DFT results

[r2SCAN+rVV10] BaTa4C6 [P4/mmm], +2% uniaxial strain along [110]: density of states within about 0.4 eV of the Fermi energy = 0.487 states/eV per atom
[rMS-RPBEl] Ta3TiMn8Ga4 [Pm-3m], on the lattice of Ta3TiMn8Al4 (remark: doubtful): density of states within about 0.4 eV of the Fermi energy = 0.641 states/eV per atom, spin polarisation in the vicinity of the Fermi level = -92.54 %, maximum atom-resolved spin moment = 1.398 μB
[HSE12] TaGe2 [Pnma]: density of states within about 0.4 eV of the Fermi energy = 0.325 states/eV per atom
[vdW-DF] Sn2Zr2Se7Te [Pm]: density of states within about 0.4 eV of the Fermi energy = 0.291 states/eV per atom